CaV2O6 (space group C2/c), (001) surface, 8.3 Å film; PBEsol; surface energy σ 0.56 J m-2
NbW₂Mo (space group Immm), (010)-oriented surface, d_slab = 4.5 Å; HSE06 (remark: doubtful: it includes the strain energy of another functional's geometry); surface energy σ 3.28 J m-2
Ga6PAs5 (space group C2), (100) surface, 17.9 Å film; MS0 (remark: doubtful: it includes the strain energy of another functional's geometry); surface energy σ 0.71 J m-2
Li₂EuGeS₄ (space group I-42m), (100)-oriented surface, d_slab = 6.5 Å; PET-OMat-S (machine-learned potential); surface energy σ 0.33 J m-2
ordered Ba₀.₅Ca₀.₅Te₂ (space group P4/nbm), (100)-oriented surface, d_slab = 13.8 Å; LDA (remark: doubtful: it includes the strain energy of another functional's geometry); surface energy σ 0.58 J m-2
Ga₅NPAs₃ (space group Cm), (010)-oriented surface, d_slab = 3.8 Å; PET-OMat-S+D3(BJ) (machine-learned potential); surface energy σ 0.66 J m-2
VPt4Pd2 (space group C2/m), (110) surface, 3.5 Å film; PET-MAD-S 1.6 (machine-learned potential); surface energy σ 1.99 J m-2
Ti₄RuCoCu₂ (space group P4mm), (110)-oriented surface, d_slab = 6.5 Å; PET-OMat-S (machine-learned potential); surface energy σ 1.81 J m-2